{"formula": "interstitial H atom near the interface of a GeO2 layer on Ge(111)", "case": "1.2 Å into the amorphous GeO2 from interface 1, bonded to 1 O at charge +1, bonded to 1 O at charge -1, Fermi level at the VBM of Ge, against H2 molecules", "xc": "HSE06", "remark": "one site in one model; not checked against measurements", "E^f (q = +1) [eV]": -0.15}
{"formula": "4H-SiC", "sg": "P63mc", "case": "Ag on Si's site, 4H polytype, charge 0, spin 3/2, on the hexagonal site of Si, about C3v symmetry, nucleus: Si with 4 C at 1.85 to 1.89 Å, 3.13 Å from the atom with the most spin, mean of 3 alike", "xc": "DD-PBE0 on HSE06 geometries", "Voronoi spin population of the atom [electrons]": 0.013}
{"formula": "CH3CNCH3 adsorbed on Al/Cu-terminated η2-CuAl(001) (axes b < c < a)", "xc": "optB88-vdW//rev-vdW-DF2", "remark": "the same calculation in rev-vdW-DF2 missed its lab check", "formation energy E_f with respect to gaseous CH4, NH3 and H2 [eV]": 1.82}
{"formula": "tantalum nitride (TaN)", "sg": "P-62m", "case": "Ag atom occupying a N lattice site, rich limits from the elemental reference phases or the onset of spontaneous vacancy formation, neglecting secondary compound phases", "xc": "r2SCAN", "remark": "not checked against measurements; may not be converged with the cell's size", "Ag impurity formation energy in the Ta-rich limit, referenced to bulk Ag [eV]": 7.99, "Ag impurity formation energy in the N-rich limit, referenced to bulk Ag [eV]": 10.69}
{"formula": "MgAl2O4 spinel", "sg": "Fd-3m", "case": "Pd on Mg's site", "xc": "G₀W₀@r2SCAN + r2SCAN relaxation energies", "remark": "less sure for a partly filled d or f shell; the host's gap may be too narrow; not converged with the cell's size; not checked against measurements", "(-2/-1) double acceptor level above the valence band [eV]": 6.79}
{"formula": "amorphous 3:1:1 indium-gallium-zinc oxide", "case": "O atom (bonded to 2 In and 1 Ga; 3.01 Å from the defect) at an O vacancy (charge 0; the missing O was bonded to 4 In; nearest metals In at 1.8 Å, In at 1.9 Å, In at 2.3 Å, In at 2.8 Å and Zn at 3.8 Å)", "xc": "r2SCAN", "remark": "such values missed their lab check; a learned potential made the glass; the structure isn't a minimum in HSE06; includes a lasting rearrangement of the glass", "¹⁷O NMR quadrupolar coupling parameter C_Q [MHz]": 5.14, "quadrupolar asymmetry parameter ηQ": 0.23}
{"formula": "Ru(0001) + 1/4 ML O (hcp hollows, 2×2)", "case": "band of the scissor of CH2 bonded to C and Ru (one mode per cell) at the reacting site after the step Pt(MeCp)Me3 → C9H15Pt* + H* (Pt(MeCp)Me3 dissociates at a C-H bond of the ring's methyl), simulation cell of 1.0 nm²", "xc": "PBEsol", "remark": "not checked against measurements; the product may have lower forms", "out-of-plane IR intensity per cell [km/mol]": 3.9}
{"formula": "Sb atom inserted into amorphous Ta50Si20N30", "case": "relaxed from the largest voids, site-averaged", "xc": "RPBE on r2SCAN geometries", "remark": "the same calculation in r2SCAN missed its lab check; a learned potential made the glass; an estimate, as the glass settled further at some sites; other atoms move most in some hops; single hops understate the barrier to diffusion", "transition-state solution energy for the easiest hop, relative to bulk antimony [eV]": 3.54}
{"formula": "the reaction Ir(EtCp)(chd)* → Ir(chd)* + (EtCp)* on Ir(111) precovered with 3.7 NH per nm²", "case": "1.61 nm² cell, chd: 1,3-cyclohexadiene", "xc": "optB88-vdW//rev-vdW-DF2", "remark": "the same calculation in rev-vdW-DF2 missed its lab check on clean surfaces' barriers; the layer has a lower arrangement that the search missed; the search may have missed a lower arrangement of the layer; DFT didn't follow the whole path; the saddle is mainly another motion than the bond's breaking; it binds differently on the clean surface; the clean surface's value is doubtful", "ETS(covered) − ETS(clean), both relative to the gas phase [eV]": 0.95}
{"formula": "monoclinic HfO2", "sg": "P21/c", "case": "C on O's site next to In on Hf's site, in its lowest form at each charge", "xc": "DD-r2SCAN", "remark": "the pair may not be bound; not checked against measurements", "lowest principal elastic dipole moment at charge -3 and EF = Ev (positive sign: defect expands the lattice) [eV]": 12.2, "middle principal elastic dipole moment at charge -3, Fermi level at VBM (sign convention: positive expands the crystal) [eV]": 17.7, "P_max(q = -3, EF = E_VBM), largest eigenvalue of the elastic dipole tensor (positive = expansion) [eV]": 30.2}
{"formula": "Pt-Al compound PtAl2", "sg": "#225", "case": "unsupported Ø 0.82 nm nanowire with [100] axial orientation, made, 18 atoms per unit cell, composition Al12Pt6, T = 300 K, transport along the wire axis", "xc": "RPBE on rescaled r2SCAN geometries", "remark": "not checked against measurements", "Sharvin conductance at a Fermi-level offset of -0.2 eV [G₀]": 3.26, "Sharvin conductance at a Fermi-level offset of -0.1 eV [G₀]": 3.83, "Sharvin conductance at a Fermi-level offset of +0.1 eV [G₀]": 3.58, "Sharvin conductance at a Fermi-level offset of +0.2 eV [G₀]": 2.39}
{"formula": "C", "sg": "#227", "case": "H–B defect pair (H_i–B_C), total magnetic moment 1 μB for q = -1 and 0 μB for q = -2", "xc": "HISS", "remark": "the pair isn't bound at some charges; such values missed their lab check", "lattice relaxation energy in charge state -1, starting from the relaxed structure of charge state -2 [eV]": 0.18, "HR factor, q = -1, starting at the q = -2 geometry": 1.5, "effective phonon energy at charge -1, -1/-2 configuration coordinate [meV]": 123, "lattice relaxation energy in charge state -2, starting from the relaxed structure of charge state -1 [eV]": 0.20, "HR factor, q = -2, starting at the q = -1 geometry": 1.8, "effective phonon energy at charge -2, -1/-2 configuration coordinate [meV]": 113}